Calculations on a Zn atom (bonded to 4 O; 3.11 Å from the defect) at interstitial H (charge -1; as H on metal; nearest metals Ga at 1.6 Å, Zn at 2.5 Å, Zn at 3.0 Å, Zn at 3.1 Å and Zn at 3.2 Å) in Ga-Zn-O in the amorphous phase (Ga:Zn at. ratio 2:1) with LAK on r²SCAN geometries (remark: such values missed their lab check; a learned potential made the glass; usually not the lowest form at this charge; the sign means little, as η is near 1) yield a ⁶⁷Zn quadrupolar coupling constant C_Q of -19.0 MHz.
With HSE06 on r²SCAN geometries, we obtain for a Zn atom (bonded to 4 O; 3.62 Å from the defect) at an O vacancy holding two H (charge +2; as one H on metal and a hydroxyl; the missing O was bonded to 2 In and 1 Zn; nearest metals Zn at 1.9 Å, In at 2.0 Å, In at 2.0 Å, In at 3.2 Å and Zn at 3.9 Å) in amorphous In-Zn oxide (In:Zn = 1:2) (remark: such values missed their lab check; a learned potential made the glass) a ⁶⁷Zn quadrupolar coupling constant C_Q of 18.1 MHz.
Calculations on a Zn atom (with a share of the trapped electrons; neighbours O at 1.97, 2.00 and 2.07 Å; nearest metal Zn at 2.51 Å; 1.81 Å from the defect) at an O vacancy (charge 0; the missing O was bonded to 4 Zn; nearest metals Zn at 1.6 Å, Zn at 1.8 Å, Zn at 1.8 Å, Zn at 2.2 Å and Zn at 2.7 Å) in In-Zn-O in the amorphous phase (In:Zn at. ratio 1:5) with HSE06 on r²SCAN geometries (remark: such values missed their lab check; a learned potential made the glass; it may ionize in a larger cell) yield a ⁶⁷Zn quadrupolar coupling constant C_Q of 9.9 MHz and an EFG tensor asymmetry of 0.68.
With HSE06 on r²SCAN geometries, we obtain for a Zn atom (bonded to 4 O; 3.90 Å from the defect) at an O vacancy (charge +2; the missing O was bonded to 2 Ga and 1 Zn; nearest metals Ga at 2.0 Å, Ga at 2.1 Å, Zn at 2.1 Å, Ga at 2.2 Å and Ga at 3.2 Å) in Ga-Zn-O in the amorphous phase (Ga:Zn at. ratio 1:1) (remark: such values missed their lab check; a learned potential made the glass; includes a lasting rearrangement of the glass) a ⁶⁷Zn quadrupolar coupling constant C_Q of 15.4 MHz.
Calculations on a Zn atom (bonded to 4 O; 3.32 Å from the defect) at an O vacancy holding one H (charge -1; as H on metal; the missing O was bonded to 1 Ga and 2 Zn; nearest metals Zn at 1.4 Å, Ga at 1.6 Å, Zn at 2.3 Å, Zn at 3.2 Å and Zn at 3.3 Å) in amorphous Ga-Zn oxide (Ga:Zn = 1:2) with LAK on r²SCAN geometries (remark: such values missed their lab check; a learned potential made the glass; metals trap two of the electrons, and in HSE06 such forms are almost never as stable as charge +1; the sign means little, as η is near 1) yield a ⁶⁷Zn quadrupolar coupling constant C_Q of -18.4 MHz.
Calculations on a Zn atom (bonded to 4 O; 3.37 Å from the defect) at an O vacancy holding one H (charge +1; as H on metal; the missing O was bonded to 1 In and 2 Zn; nearest metals Zn at 1.7 Å, Zn at 1.9 Å, In at 2.2 Å, Zn at 3.3 Å and Zn at 3.5 Å) in amorphous In-Zn oxide (In:Zn = 1:1) with HSE06 on r²SCAN geometries (remark: such values missed their lab check; a learned potential made the glass) yield a ⁶⁷Zn quadrupolar coupling constant C_Q of 25.6 MHz.
With HSE06 on r²SCAN geometries, we obtain for a Zn atom (bonded to 4 O; 3.96 Å from the defect) at interstitial H (charge +1; as a hydroxyl; nearest metals In at 2.7 Å, In at 2.8 Å, Zn at 2.8 Å, Zn at 2.8 Å and Ga at 3.1 Å) in a-In–Ga–Zn–O with cation ratio In:Ga:Zn = 2:1:3 (remark: such values missed their lab check; a learned potential made the glass; includes a lasting rearrangement of the glass) a ⁶⁷Zn quadrupolar coupling constant C_Q of 17.4 MHz.
Calculations on a Zn atom (neighbours O at 2.00, 2.05, 2.06 and 2.07 Å; H at 1.71 Å; nearest metal In at 3.08 Å; 1.71 Å from the defect) at an O vacancy with one H 2.9 Å away (charge -1; as H on metal; the missing O was bonded to 1 In, 1 Ga and 2 Zn; the metals nearest to the vacant site are Ga at 1.7 Å, In at 1.9 Å, Zn at 2.2 Å, Zn at 2.3 Å and In at 3.6 Å) in a-In–Ga–Zn–O with cation ratio In:Ga:Zn = 3:2:1 with LAK on r²SCAN geometries (remark: such values missed their lab check; a learned potential made the glass; it may ionize in a larger cell; metals trap two of the electrons, and in HSE06 such forms are almost never as stable as charge +1) yield a ⁶⁷Zn quadrupolar coupling constant C_Q of 18.0 MHz and an EFG tensor asymmetry of 0.46.